Calculated properties

According to r2SCAN, yttrium nickel iridium germanide (Y₂Ni₄IrGe₃) [P4̄m2] has an enthalpy of formation of -0.61 eV atom⁻¹.
According to r2SCAN, vanadium nickel phosphide (VNiP) [P6̄2m] has a mean Bader charge on vanadium atoms of 1.18 e, a mean Bader charge on nickel atoms of -0.11 e and a mean Bader charge on phosphorus atoms of -1.07 e.
According to r2SCAN, MgTiCoIr [F-43m] has a Ti 3d partial density of states at the Fermi level per eV per Ti atom of 0.41, a Co 3d partial density of states at the Fermi level per eV per Co atom of 0.26 and an Ir 5d partial density of states at the Fermi level per eV per Ir atom of 0.16.
At the r2SCAN level, iron nickel boride (Fe₂NiB₂) [P4/mbm] shows a Fe 3d orbital occupancy per atom of 6.7, an occupied Fe 3d band center relative to the Fermi level of -3.08 eV, a Ni 3d orbital occupancy per atom of 8.7, an occupied Ni 3d band center relative to the Fermi level of -2.66 eV, a B 2p orbital occupancy per atom of 2.8 and an occupied B 2p band center relative to the Fermi level of -5.07 eV.
At the r2SCAN level, the Ca-Ni-Ga compound CaNi₆Ga₆ [Immm] shows an unscreened free-electron (Drude) plasma energy of 3.98 eV, a smallest principal Drude plasma energy ħω_p of 2.63 eV, a lowest plasmon energy ħω_pl of 14.96 eV, a plasmonic figure of merit −ε′/ε″ at 633 nm of 0.60, a solar absorptance at zero transmittance of 36 % and a visible light transmittance of a 10 nm film of 33 %.
At the r²SCAN+U+rVV10 level, K2InVCl6 [P-1] shows a calculated band gap of 0.79 eV.
According to r²SCAN+U+rVV10, rubidium iron iodide (Rb₂FeI₄) [P2₁] has a mean Rb Bader volume of 30.4 Å3, a mean Fe Bader volume of 15.7 Å3 and a mean I Bader volume of 55.5 Å3.
At the r2SCAN level, the Sc-Zr-Ag compound ScZr₂Ag [Cm] shows an interband contribution to ε2 at 3 eV of 13 and an interband contribution to ε2 at 5 eV of 5.4.
According to r²SCAN+U, Co₂ScSbO₆ [R3] has an E_hull of 6 meV/atom, a density of 5.68 g/cm^3 and a ΔEf with SOC of -2.100 eV atom⁻¹.
According to r²SCAN+rVV10, Rb2ThPuTe4 [P2/m] has a maximum spin moment within an atomic sphere of 5.34 Bohr magnetons.
At the r2SCAN level, the Sc-Mn-Pt compound Sc₄MnPt₅ [P4/mmm] shows an enthalpy of formation of -1.19 eV atom⁻¹.
According to HSE06, DyTlPo₂ [R3̄m] (remark: 4f levels left out) has a calculated minimum direct band gap of 1.30 eV.
According to r2SCAN, Nb3SnH2 [Ama2] has a V/N of 13.3 Å³/atom.
At the r²SCAN+rVV10 level, calcium bismuth nitride (Ca₉Bi₃N₂) [P3̄m1] shows an elastic constant C11 of 98.2 GPa, an elastic constant C12 of 23.5 GPa, an elastic constant C13 of 17.6 GPa, an elastic constant C33 of 102 GPa, an elastic constant C44 of 29.8 GPa and an elastic constant C14 of -8.9 GPa.
At the r²SCAN+rVV10 shifted to the HSE06 gap level, In(NH3)3Cl3 [P-1] shows a direct absorption onset at α = 1 μm⁻¹ of 5.65 eV, a calculated offset of the absorption onset above the band gap of 0.16 eV, a direct absorption onset at α = 10 μm⁻¹ of 6.30 eV, a linear absorption coefficient (direct transitions, 589 nm) of 0.00 per μm and a photovoltaic efficiency limit of a 0.5 μm film from direct optical transitions of 0.0 %.
At the r²SCAN+U shifted to the HSE06 gap level, iron(III) oxyfluoride (FeOF) [P2₁/c] shows a direct absorption onset at α = 1 μm⁻¹ of 3.94 eV, a calculated offset of the absorption onset above the band gap of 0.04 eV, a direct absorption onset at α = 10 μm⁻¹ of 4.06 eV, a linear absorption coefficient (direct transitions, 589 nm) of 0.00 per μm and a photovoltaic efficiency limit of a 0.5 μm film from direct optical transitions of 0.1 %.
At the r2SCAN level, the Ba-Ca-Pt-Zn compound BaCaPt₂Zn₂ [P3̄m1] shows an electric field gradient Vzz at Ba of -11.8 ×10²¹ V/m², a Ba quadrupolar asymmetry parameter ηQ of 0.00, a magnitude of the Ba quadrupole coupling constant of 67.1 MHz, a highest pure quadrupole resonance frequency of barium of 33.5 MHz, an electric field gradient Vzz at Ca of -0.46 ×10²¹ V/m² and a Ca quadrupolar asymmetry parameter ηQ of 0.00.
At the r²SCAN shifted to the HSE06 gap level, strontium calcium germanide (Sr₃CaGe₂) [Ibam] shows an index of refraction along a at a wavelength of 589 nm of 4.08, a refractive index at 589 nm for light polarized along b of 4.50 and an index of refraction along c at a wavelength of 589 nm of 3.55.
According to r²SCAN+rVV10, francium silver americium iodide (Fr₂AgAmI₆) [Fm3̄m] has an Ag 4d partial density of states at the Fermi level per eV per Ag atom of 0.15, an Am 6d partial density of states at the Fermi level per eV per Am atom of 0.036, an Am 5f partial density of states at the Fermi level per eV per Am atom of 3.42 and an I 5p partial density of states at the Fermi level per eV per I atom of 0.29.
According to r2SCAN, the Ti-Nb-Pt compound TiNb₁₄Pt [Cmmm] has a size of the spin moment per titanium atom with spin-orbit interaction included of 0.62 Bohr magnetons and a total spin magnetization with SOC of 1.67 μB per formula unit.
According to r2SCAN, VNi6Ir [Amm2] has an electric field gradient Vzz at V of 2.49 ×10²¹ V/m², a V quadrupolar asymmetry parameter ηQ of 0.31, a magnitude of the V quadrupole coupling constant of 3.13 MHz and a highest pure quadrupole resonance frequency of vanadium of 0.664 MHz.
According to r2SCAN, yttrium nickel gallium silicide (Y₂Ni₄GaSi₃) [P4̄m2] has a worst-axis resistivity scaling figure of merit ρ0 × λ of 21.5 ×10⁻¹⁶ Ω m².
At the r2SCAN level, the Sc-Pd-Cu-Al compound Sc₃Pd₂CuAl₃ [P6̄2m] shows a spectral width of the indefinite-permittivity range of 0.00 eV and a mean interband ε″ (800–2500 nm) of 30.
According to r²SCAN+rVV10, Cs2CaBr4 [I4/mmm] has an n-type DOS effective mass of 0.39 m₀, a 300 K effective density of conduction-band states NC of 6e+18 cm⁻³, an energy difference between the first and second conduction bands of 0.16 eV, an effective mass (holes) of 5.5 m₀, a density-of-states mass md* for holes of 6.7 m₀ and an effective density of states in the valence band at 300 K of 4.3e+20 cm⁻³.
According to r2SCAN, Hf3NiPd2Al3 [P-62m] has an interband contribution to ε2 at 3 eV of 14 and an interband contribution to ε2 at 5 eV of 8.9.
According to r2SCAN, yttrium platinum germanide (Y₂PtGe₂) [P4/mbm] has a mean interband ε″ (800–2500 nm) of 20.
At the r²SCAN+U level, manganese gallium oxide (Mn₂GaO₄) [P4₁22] shows a Mn 3d orbital occupancy per atom of 5.0, a barycentre of the filled part of the Mn 3d band referenced to the valence band edge Ev of -2.96 eV, a Ga 4s orbital occupancy per atom of 0.5, a barycentre of the filled part of the Ga 4s band referenced to the valence band edge Ev of -6.67 eV, a Ga 4p orbital occupancy per atom of 0.7 and a barycentre of the filled part of the Ga 4p band referenced to the valence band edge Ev of -4.95 eV.
At the r2SCAN level, nickel indium arsenide (Ni₇InAs₂) [I4/mmm] shows a real part of the relative permittivity at 633 nm of -8.1 and an absorptive part ε2 of the complex permittivity for 633 nm light of 18.
At the r2SCAN level, the Y-Pt-Al compound YPt₆Al [P4/mmm] shows a mean Bader charge on yttrium atoms of 1.80 e, a mean Bader charge on platinum atoms of -0.65 e and a mean Bader charge on aluminum atoms of 2.13 e.
At the r2SCAN level, BaSr2Ga4 [Immm] shows a mean Bader charge on barium atoms of 1.21 e, a mean Bader charge on strontium atoms of 1.31 e and a mean Bader charge on gallium atoms of -0.96 e.
According to r2SCAN, V₂SiO₇ [Pa3̄] has a band gap pressure coefficient of -3.1 meV/GPa, a calculated band-gap deformation potential dE_g/d ln V of 0.21 eV, a calculated slope of the minimum direct gap vs. ln(V/V0) of 0.21 eV and a bulk modulus of 69.6 GPa.
At the r2SCAN level, lithium indium double tungstate (LiInW₂O₈) [C2/c] shows an O 2p orbital occupancy per atom of 4.8 and a barycentre of the filled part of the O 2p band referenced to the valence band edge Ev of -2.25 eV.